α-cristobalite SiO2(101) with 4.9 single silanols per nm², band of the Si-O stretch of OH bonded to Si (mixed with the motion of the slab's own bonds; bend of OH bonded to Si; the higher in wavenumber of 2 such; 6 modes per cell) at the reacting site after the step Hf-O-H* + ZrCl4 → Hf-O-ZrCl3* + HCl (earlier: HfCl4 binds at O-H and loses Cl as HCl, then H2O replaces the grafted group's Cl with OH, releasing HCl (three times)), 1.6 nm² cell by r2SCAN+rVV10 (remark: such values missed their lab check in r2SCAN+rVV10; the product may have lower forms) => harmonic wavenumber of the band's lowest mode 953 cm-1, harmonic wavenumber of the band's highest mode 1002 cm-1, harmonic wavenumber (as seen by a field normal to the surface) 974 cm-1, harmonic wavenumber (as seen by a field parallel to the surface) 969 cm-1